N2O adsorbed on bare bixbyite In2O3(111), coverage 0.56 per nm², intact | r2SCAN+rVV10 | sum of the net atomic Bader charges over the adsorbate: -0.01 e | VL shift upon adsorption: -0.12 eV
isolated neutral Sn–Tl atom pair, for the lowest-energy unrestricted determinant found | scalar-relativistic Hartree-Fock (remark: unlike r2SCAN's) | net number of unpaired spins at a separation of 0.6 Å: 3 | net number of unpaired spins at a separation of 2 Å: 3
(2,4-dimethylpentadienyl)(ethylcyclopentadienyl)ruthenium adsorbed on Si(100)-(2×1), with one OH and one H on each dimer, and every OH on the same side of the row, coverage 0.85 per nm², intact | ωB97M-V//r2SCAN+rVV10 (remark: not checked against measurements) | adsorption energy E$_{ads}$ (negative = exothermic): -1.00 eV
a-SiO$_2$ (4.1 OH/nm²), reaction Hacac → acac* + H* (by O-H scission, opening one of the surface's Si-O bonds; Hacac = acetylacetone (enol)), simulation cell cross-section 1.45 nm² | r2SCAN+rVV10 (remark: one patch of a glass that a learned potential made; the slab has a lower form) | length of the new H-O bond in the product: 0.97 Å | length of the new O-Si bond in the product: 1.63 Å